Calculated properties

Q: What does PBEsol give for hexagonal Ni2SnSb [P-6m2]?
A: The C13 is 96.38 GPa, the C33 is 201.3 GPa, the C44 is 85.10 GPa, the νH is 0.307, the longitudinal acoustic velocity (polycrystalline average) is 4.859 km s⁻¹ and the polycrystalline transverse sound velocity is 2.565 km s⁻¹.

Task: estimate the PBEsol result for V2Ir [I4/mmm].
Answer: C13 189.6 GPa, C33 425.1 GPa, C44 103.0 GPa, νH 0.338, longitudinal acoustic velocity (polycrystalline average) 5.650 km s⁻¹ and polycrystalline transverse sound velocity 2.792 km s⁻¹